Within ωB97X-D3(BJ), the post-reactive complex for SnH₂Cl₂ + AlH₃ → SnH₃Cl + AlH₂Cl (ligand exchange, gas phase) (singlet spin state) is found to have a Sn-Cl distance (bond that the reaction breaks) of 3.30 Å, a Sn-Cl Mayer bond order (bond that the reaction breaks) of 0.11, a Al-H distance (bond that the reaction breaks) of 3.45 Å, a Al-H Mayer bond order (bond that the reaction breaks) of 0.00, a Sn-H distance (bond that the reaction forms) of 1.68 Å and a Sn-H Mayer bond order (bond that the reaction forms) of 0.95.